Compound & Symmetry & Theory & Result \\
\hline
orpiment (arsenic trisulfide) & - & r²SCAN+rVV10, at 300 K & DOS effective mass of electrons m_de 3.64 m_e; hole DOS mass 2.06 m_e \\
In2Te2Se & Cc & a calculation of effective masses (r²SCAN on HSE06's structure, without spin-orbit coupling) & DOS effective mass of electrons m_de 0.18 m_e; hole DOS mass 2.01 m_e; average hole effective mass 0.83 m_e; minimum energy separation to the next conduction band for states near the CBM 0.25 eV; lightest principal electron mass 0.17 m_e; largest principal value of the conduction-band effective mass tensor 0.20 m_e \\